DFT results

| formula | case | functional | remark | result |
|---|---|---|---|---|
| Ir(001) top electrode / P4mm PbTiO3(001) / SrO-terminated SrRuO3(001) bottom electrode stack under short-circuit conditions | 17 cation planes, TiO2-terminated, cubic perovskite SrRuO3 and fcc Ir electrodes strained to the film, abrupt single-domain model, P down, planes numbered from the top interface | r2SCAN+rVV10 | not checked against measurements | out-of-plane polar cation-anion offset in cation plane 7 0.29 Å; out-of-plane polar cation-anion offset in cation plane 8 0.39 Å; out-of-plane polar cation-anion offset in cation plane 9 0.29 Å; out-of-plane polar cation-anion offset in cation plane 10 0.38 Å; out-of-plane polar cation-anion offset in cation plane 11 0.29 Å; out-of-plane polar cation-anion offset in cation plane 12 0.38 Å |
| SiCl4(ads) → SiCl3(ads) + Cl(ads) on Mo3Si(110) (Si termination, F precoverage 14.8 nm⁻²) | 1.35 nm² of surface per periodic cell | harmonic transition-state theory on RPBE//rev-vdW-DF2 | the layer has a lower arrangement that the search missed; the barrier may be too high, as the path starts above the reactants' lowest state; the surface itself rearranges; the layer rearranges into a higher form than its reference, and a lower one may exist; may include a further rebuilding of the surface; no saddle was found on the path | log10 of the reaction probability per collision from the gas (300 °C, if the layer doesn't block it) -36.3 |